{"formula": "AgCu19", "sg": "P-1", "case": "neutral Cu vacancy (site 3 of 10), 40-atom cell", "xc": "r²SCAN", "density of states within about 0.4 eV of the Fermi energy [states/eV per atom]": 0.285}
{"formula": "RuFeAl2", "sg": "Fm-3m, cubic", "xc": "PBEsol", "density of states within about 0.4 eV of the Fermi energy [states/eV per atom]": 1.001, "spin polarization around the Fermi energy [%]": -60.79, "maximum site-projected spin moment [μ_B]": 1.122}
{"formula": "ordered LaRh2Ge1.5Si0.5", "sg": "P-4m2, tetragonal", "case": "Au substituting for Rh (Au_Rh) (site 1 of 3), substitution level 1/16", "xc": "HSE12s", "density of states within about 0.4 eV of the Fermi energy [states/eV per atom]": 0.493}
{"formula": "ordered ZrIrSi0.5Ge0.5", "sg": "Pmn2_1, orthorhombic", "xc": "HSE06", "density of states within about 0.4 eV of the Fermi energy [states/eV per atom]": 0.429, "VRH shear modulus G [GPa]": 117.0, "Hill-averaged Young's modulus [GPa]": 296.7, "highest phonon frequency at q = 0 for the cell used in the calculation [cm⁻¹]": 383.9, "ν_VRH": 0.268, "longitudinal wave velocity of the polycrystalline aggregate [km/s]": 5.697}
{"formula": "AlB2-type scandium diboride", "case": "W substituting for Sc (W_Sc), substitution level 1/8", "xc": "PBEsol", "density of states within about 0.4 eV of the Fermi energy [states/eV per atom]": 0.224}
{"formula": "Fe3Co6Ni4Pd2", "sg": "Cm, monoclinic", "xc": "r²SCAN", "density of states within about 0.4 eV of the Fermi energy [states/eV per atom]": 0.958, "spin polarization around the Fermi energy [%]": -73.18, "maximum site-projected spin moment [μ_B]": 2.898}
{"formula": "rhombohedral LaNiO3", "xc": "LDA", "density of states within about 0.4 eV of the Fermi energy [states/eV per atom]": 0.484, "maximum site-projected spin moment [μ_B]": 0.000}
{"formula": "Sc2TiRh5B2", "sg": "P4/mbm, tetragonal", "case": "P substituting for B (P_B), substitution level 1/8", "xc": "HISS", "density of states within about 0.4 eV of the Fermi energy [states/eV per atom]": 0.182}